Calculated properties

| crystal | system | functional | remark | result |
|---|---|---|---|---|
| HfO2 (polar orthorhombic, Pca2_1) co-doped with Y on 3.12% and Sc on 3.12% of cation sites, with charge-compensating vacancies on 1.56% of the O sublattice | fully relaxed (zero stress), one Hf30YScO63 SQS realization, single ferroelectric domain, Voigt axes 1 ∥ long lattice vector and 3 ∥ P counted from fluorite | LDA | not checked against measurements | C11 411 GPa; C22 403 GPa; C33 397 GPa; C23 139 GPa; C13 135 GPa; C12 168 GPa |
| polar Pca2₁ Hf0.5Zr0.5O2 containing Y on 12.5% of cation sites together with compensating O-site vacancies on 3.12% of O sites | fully relaxed (zero stress), one Hf14Zr14Y4O62 SQS realization, single ferroelectric domain, Voigt axes 1 ∥ long lattice vector and 3 ∥ P counted from fluorite | HSE06 | not checked against measurements | C11 315 GPa; C22 387 GPa; C33 390 GPa; C23 131 GPa; C13 100 GPa; C12 132 GPa |
| wurtzite GaN alloyed with Be and Si at 25% and 25% of the cation sites, respectively | stress-free, Ga24Be12Si12N48 SQS supercell, one configuration, monodomain | r2SCAN | not checked against measurements | C11 382 GPa; C12 117 GPa; C13 95 GPa; C33 421 GPa; C44 116 GPa |
| Hf0.5Zr0.5O2:Si (Pca2₁, Si on 6.25% of cation sites) | (111) film, 0% biaxial strain, Hf15Zr15Si2O64 SQS cell, single domain, axis 1 = long axis, axis 3 ∥ P (fluorite reference) | LDA | not checked against measurements | C11 338 GPa; C22 357 GPa; C33 373 GPa; C23 116 GPa; C13 107 GPa; C12 122 GPa |
| wurtzite-type AlN doped with beryllium on 4.17% of the cation sites and oxygen on 4.17% of the anion sites | stress-free, Al46Be2N46O2 SQS supercell, one configuration, monodomain | r2SCAN | not checked against measurements | C11 392 GPa; C12 131 GPa; C13 103 GPa; C33 379 GPa; C44 121 GPa |
| wurtzite GaN alloyed with Zn and Si at 16.7% and 16.7% of the cation sites, respectively | film orientation (0001), -2% biaxial strain, single quasi-random Ga32Zn8Si8N48 supercell, mono-domain | r2SCAN+rVV10 | not checked against measurements | C11 392 GPa; C12 166 GPa; C13 111 GPa; C33 438 GPa; C44 91 GPa |
| Hf0.5Zr0.5O2:Ge (Pca2₁, Ge on 6.25% of cation sites) | (111) film, -2% biaxial strain, Hf15Zr15Ge2O64 SQS cell, single domain, axis 1 = long axis, axis 3 ∥ P (fluorite reference) | LDA | not checked against measurements | C11 397 GPa; C22 398 GPa; C33 384 GPa; C23 138 GPa; C13 134 GPa; C12 166 GPa |
| wurtzite Al0.67Sc0.33N with substitutional Zn on 18.8% of cations, charge-compensated by N vacancies on 6.25% of the N sublattice | stress-free, Al23Sc16Zn9N45 SQS supercell, one configuration, monodomain | PBEsol | not checked against measurements | C11 236 GPa; C12 133 GPa; C13 111 GPa; C33 144 GPa; C44 78 GPa |
| La-doped wurtzite GaN with La on 16.7% of cation sites | film orientation (0001), -2% biaxial strain, single quasi-random Ga40La8N48 supercell, mono-domain | r2SCAN | not checked against measurements | C11 279 GPa; C12 146 GPa; C13 110 GPa; C33 306 GPa; C44 62 GPa |
| HfO2:Ti (Pca2₁, Ti on 9.38% of cation sites) | fully relaxed (zero stress), one Hf29Ti3O64 SQS realization, single ferroelectric domain, Voigt axes 1 ∥ long lattice vector and 3 ∥ P counted from fluorite | r2SCAN | not checked against measurements | C11 269 GPa; C22 388 GPa; C33 384 GPa; C23 111 GPa; C13 57 GPa; C12 91 GPa |
| polar Pca2₁ ZrO2 containing La on 6.25% of cation sites together with compensating O-site vacancies on 1.56% of O sites | (001) film, -1% biaxial strain, Zr30La2O63 SQS cell, single domain, axis 1 = long axis, axis 3 ∥ P (fluorite reference) | r2SCAN+rVV10 | not checked against measurements | C11 375 GPa; C22 353 GPa; C33 367 GPa; C23 129 GPa; C13 121 GPa; C12 156 GPa |
| B-doped wurtzite Al0.67Sc0.33N with B on 8.33% of cation sites | film orientation (0001), 0% biaxial strain, single quasi-random Al28Sc16B4N48 supercell, mono-domain | PBEsol | not checked against measurements | C11 286 GPa; C12 149 GPa; C13 122 GPa; C33 171 GPa; C44 93 GPa |
| layer-doped Pca21 ZrO2 (Sr cation fraction 6.25%, adjacent cation planes parallel to the ab plane filled in succession, charge compensated by vacancies on 3.12% of the O sublattice) | unstressed Zr30Sr2O62 supercell, single-domain, long axis labelled 1, positive 3 along the polarization relative to the fluorite parent phase | r2SCAN+rVV10 | not checked against measurements | C11 349 GPa; C22 337 GPa; C33 359 GPa; C23 117 GPa; C13 116 GPa; C12 144 GPa |
| polar orthorhombic (Pca21) Hf0.5Zr0.5O2 with Bi on 12.5% of the cation sites and compensating vacancies on 3.12% of the O sites | stress-free, one quasi-random Hf14Zr14Bi4O62 cell, single domain, axis 1 the long one and 3 along the polarization as counted from fluorite | r2SCAN | not checked against measurements | C11 267 GPa; C22 325 GPa; C33 325 GPa; C23 113 GPa; C13 83 GPa; C12 112 GPa |
| wurtzite GaN with Sc on 50% of the cation sites, with the dopants filling whole columns along c | stress-free, Ga24Sc24N48 cell, single domain | PBEsol | not checked against measurements | C11 257 GPa; C12 145 GPa; C13 126 GPa; C33 167 GPa; C44 74 GPa |
| wurtzite Al0.67Sc0.33N with substitutional Ca on 6.25% of cations, charge-compensated by N vacancies on 2.08% of the N sublattice | stress-free, Al29Sc16Ca3N47 SQS supercell, one configuration, monodomain | r2SCAN | not checked against measurements | C11 261 GPa; C12 133 GPa; C13 119 GPa; C33 200 GPa; C44 93 GPa |